Simulation summary

| formula | space group | case | theory | result |
|---|---|---|---|---|
| NbP6O12 | R-3 | +2.4% biaxial strain in the (0001) plane, other dimensions held | r2SCAN+D3(BJ) | mean distance to the nearest neighbour 1.632 Å; shortest distance from P to its first shell of neighbours 1.593 Å; longest distance from P to its first shell of neighbours 1.653 Å |
| NaS (disodium disulfide) | Cmce | sheared by +2.25% between the [100] and [010] axes | HSE06 | mean distance to the nearest neighbour 2.444 Å; shortest distance from S to its first shell of neighbours 2.116 Å; longest distance from S to its first shell of neighbours 2.116 Å |
| Hf3S4SeTe | P3m1 | +1.6% biaxial strain in the (0001) plane, other dimensions held | r2SCAN+D3(BJ) | mean distance to the nearest neighbour 2.612 Å; shortest distance from Te to its first shell of neighbours 2.863 Å; longest distance from Te to its first shell of neighbours 2.863 Å |
| CuFeCoSnGe | Pmma | ↑↓↑↓ spin order | PBEsol | mean distance to the nearest neighbour 2.465 Å |
| Ba2CuInO3S | P4/nmm | +4.5% shear strain between [110] and [001] | r²SCAN | mean distance to the nearest neighbour 2.319 Å; shortest distance from O to its first shell of neighbours 2.106 Å; longest distance from O to its first shell of neighbours 2.126 Å |
| chalcopyrite CGSe | I-42d | sheared by +3.6% between the [110] and [001] axes | HSE06 | mean distance to the nearest neighbour 2.422 Å; shortest distance from Cu to its first shell of neighbours 2.432 Å; longest distance from Cu to its first shell of neighbours 2.443 Å |
| Li2GaMnSe4 | P2/m | constrained to the Li2ScMnSe4 lattice | r²SCAN | mean distance to the nearest neighbour 2.649 Å; mean distance from the Ga site to its 6 nearest neighbours 2.619 Å |
| Fe2ZrGe2 | I4/mmm | on the lattice of Fe2ZrSi2 | PBEsol | mean distance to the nearest neighbour 2.371 Å; mean distance from the Ge site to its 5 nearest neighbours 2.251 Å |